Ge in FER-type silica with 2 Ge by PBE-D3 → CH3CN binding strength 68.3 kJ/mol, density 2.03 g/cm³, pore-limiting diameter (PLD) 3.9 Å